formula; system; functional; remark; Bader charge of the attacked P [e]; Bader charge of the leaving O [e]
BPSG with an atomic ratio B:P:Si = 3:2:14 (modeled as Si28B6P4O75); reaction P-O + HCl → P-Cl + H-O of one molecule with one P-O bond, at one 1.58 Å bond picked for a low product, with the attacked P bonded to 4 O, and the leaving O to 1 P and 1 Si at an angle of 122° to the bond, before the molecule comes; r²SCAN+rVV10; the glass is a bond-switching model; 3.74; -1.59